Calculated properties

monoclinic ordered Sb$_{2}$S$_{0.5}$Te$_{2.5}$ [No. 8], 2D form, 2 layers
functional: HSE06+D3
average nearest-neighbor distance ⟨d$_{NN}$⟩: 2.852 Å
separation of the outermost nuclei along the surface normal: 17.83 Å
average interlayer spacing: 10.31 Å

monoclinic Co$_{2}$Ni$_{3}$Pt$_{2}$ [No. 12], (1 0 0) slab, 4.0 Å film
functional: DFT (PBEsol)
average nearest-neighbor distance ⟨d$_{NN}$⟩: 2.414 Å
slab thickness between the outermost nuclei: 2.942 Å
separation of the closest pair of atoms: 2.379 Å

NbSiTa, (110)-cut slab, about 9 Å thick ({112} on the underlying tetragonal axes), with Zr for the outermost Ta
functional: DFT (PBEsol)
average nearest-neighbor distance ⟨d$_{NN}$⟩: 2.593 Å
separation of the outermost nuclei along the surface normal: 7.747 Å
distance from a substituted site to the nearest host atom in the film: 2.666 Å

AgMgY$_{2}$, (110)-cut slab, about 10 Å thick, with Cu for the outermost Ag
functional: DFT (PBEsol)
average nearest-neighbor distance ⟨d$_{NN}$⟩: 2.979 Å
separation of the outermost nuclei along the surface normal: 7.960 Å
distance from a substituted site to the nearest host atom in the film: 2.808 Å

HfZrNb2Si2 [I4mm], (100) surface, 7.6 Å film
functional: r2SCAN meta-GGA
average nearest-neighbor distance ⟨d$_{NN}$⟩: 2.697 Å
slab thickness between the outermost nuclei: 6.079 Å
separation of the closest pair of atoms: 2.662 Å

triclinic IrNb$_{4}$Ru$_{5}$ [No. 2], (0 0 1) slab, 12.2 Å film
functional: r2SCAN meta-GGA
average nearest-neighbor distance ⟨d$_{NN}$⟩: 2.604 Å
slab thickness between the outermost nuclei: 10.65 Å
separation of the closest pair of atoms: 2.539 Å

tetragonal Co$_{3}$Fe$_{2}$Mn$_{2}$ [No. 139], (1 0 1) slab, 8.2 Å film
functional: r2SCAN meta-GGA
average nearest-neighbor distance ⟨d$_{NN}$⟩: 2.413 Å
slab thickness between the outermost nuclei: 8.079 Å
separation of the closest pair of atoms: 2.287 Å

cubic GaMgPd$_{2}$ [No. 225], (1 1 0) slab, 8.7 Å film
functional: r2SCAN meta-GGA
average nearest-neighbor distance ⟨d$_{NN}$⟩: 2.615 Å
slab thickness between the outermost nuclei: 6.947 Å
separation of the closest pair of atoms: 2.571 Å

Tl4InBr5 [I4/m], (110) surface, 7.3 Å film
functional: HSE06 hybrid DFT
average nearest-neighbor distance ⟨d$_{NN}$⟩: 3.130 Å
slab thickness between the outermost nuclei: 5.662 Å
separation of the closest pair of atoms: 3.103 Å

orthorhombic HfSeTi$_{2}$ [No. 63], (1 1 0) slab, 9.9 Å film
functional: r2SCAN meta-GGA
average nearest-neighbor distance ⟨d$_{NN}$⟩: 2.589 Å
slab thickness between the outermost nuclei: 8.755 Å
separation of the closest pair of atoms: 2.468 Å

orthorhombic GeLa [No. 63], (1 0 0) slab, 6.8 Å film
functional: r2SCAN meta-GGA
average nearest-neighbor distance ⟨d$_{NN}$⟩: 2.817 Å
slab thickness between the outermost nuclei: 4.593 Å
separation of the closest pair of atoms: 2.523 Å

tetragonal AuPtTi [No. 129], (1 1 0) slab, 9.5 Å film
functional: r2SCAN meta-GGA
average nearest-neighbor distance ⟨d$_{NN}$⟩: 2.632 Å
slab thickness between the outermost nuclei: 7.271 Å
separation of the closest pair of atoms: 2.544 Å

HfPt7 [I4/mmm], (100) surface, 3.9 Å film
functional: r2SCAN meta-GGA
average nearest-neighbor distance ⟨d$_{NN}$⟩: 2.691 Å
slab thickness between the outermost nuclei: 1.984 Å
separation of the closest pair of atoms: 2.678 Å

CdSnZn2Te4 [C2/m], (100) surface, 13.7 Å film
functional: r2SCAN meta-GGA
average nearest-neighbor distance ⟨d$_{NN}$⟩: 2.774 Å
slab thickness between the outermost nuclei: 11.52 Å
separation of the closest pair of atoms: 2.568 Å

Ag3Te [I4/mmm], (100) surface, 8.5 Å film
functional: r2SCAN meta-GGA
average nearest-neighbor distance ⟨d$_{NN}$⟩: 2.796 Å
slab thickness between the outermost nuclei: 7.468 Å
separation of the closest pair of atoms: 2.700 Å

cubic BaCaInZn [No. 216], (1 1 0) slab, 13.9 Å film
functional: DFT (PBEsol)
average nearest-neighbor distance ⟨d$_{NN}$⟩: 3.238 Å
slab thickness between the outermost nuclei: 11.73 Å
separation of the closest pair of atoms: 3.144 Å

monoclinic BiFeSc$_{4}$ [No. 15], (0 1 0) slab, 12.4 Å film
functional: r2SCAN meta-GGA
average nearest-neighbor distance ⟨d$_{NN}$⟩: 2.652 Å
slab thickness between the outermost nuclei: 9.985 Å
separation of the closest pair of atoms: 2.481 Å

tetragonal Pd$_{8}$Ru [No. 139]
functional: r2SCAN meta-GGA
remark: doubtful: the cells may be in different spin or electronic states, so their differences needn't come from the stated change
average nearest-neighbor distance ⟨d$_{NN}$⟩: 2.744 Å
unit-cell parameter a: 8.313 Å
lattice parameter c: 3.913 Å
average distance from Pd to its 12 nearest neighbors: 2.772 Å

Mg3Zr2 [R-3m], (10-11) surface, 11.0 Å film
functional: r2SCAN meta-GGA
average nearest-neighbor distance ⟨d$_{NN}$⟩: 3.051 Å
slab thickness between the outermost nuclei: 10.38 Å
separation of the closest pair of atoms: 2.938 Å

tetragonal BiCeOS$_{2}$ [No. 129], (1 0 0) slab, 6.0 Å film
functional: DFT (PBEsol)
average nearest-neighbor distance ⟨d$_{NN}$⟩: 2.535 Å
slab thickness between the outermost nuclei: 4.406 Å
separation of the closest pair of atoms: 2.147 Å

tetragonal AgCuY [No. 107], (1 1 0) slab, 7.5 Å film
functional: r2SCAN meta-GGA
average nearest-neighbor distance ⟨d$_{NN}$⟩: 2.793 Å
slab thickness between the outermost nuclei: 5.306 Å
separation of the closest pair of atoms: 2.743 Å

hexagonal CMoNbRu [No. 187], (11$\bar{2}$0) slab, 7.5 Å film
functional: r2SCAN meta-GGA
average nearest-neighbor distance ⟨d$_{NN}$⟩: 2.203 Å
slab thickness between the outermost nuclei: 6.280 Å
separation of the closest pair of atoms: 2.049 Å

orthorhombic I$_{3}$Rb [No. 62], (0 1 0) slab, 13.1 Å film
functional: HSE06 hybrid DFT
average nearest-neighbor distance ⟨d$_{NN}$⟩: 3.113 Å
slab thickness between the outermost nuclei: 10.82 Å
separation of the closest pair of atoms: 2.840 Å

trigonal CaCl$_{6}$CsSb [No. 149], (11$\bar{2}$0) slab, 10.5 Å film
functional: HSE06 hybrid DFT
average nearest-neighbor distance ⟨d$_{NN}$⟩: 2.677 Å
slab thickness between the outermost nuclei: 9.853 Å
separation of the closest pair of atoms: 2.449 Å